First-principles data

* Ca2(BO3)Cl (space group P21/c): r²SCAN bulk modulus 69 GPa
* Sc2SCl2 (space group P-3m1): r²SCAN bulk modulus 26 GPa
* tetragonal thallium indium diselenide (space group I4/mcm): r²SCAN bulk modulus 28 GPa
* ordered Mg0.25Zn0.75Sb (space group P21): r²SCAN bulk modulus 50 GPa